Calculated properties

GGA-PBE predicts that Zr2TiPdSi4 (space group #6) (biaxially strained by -1.2% in the (001) plane) has a longest Zr–neighbour distance in the first coordination sphere of 3.299 Å and a strain perpendicular to the (001) plane of 1.860 %.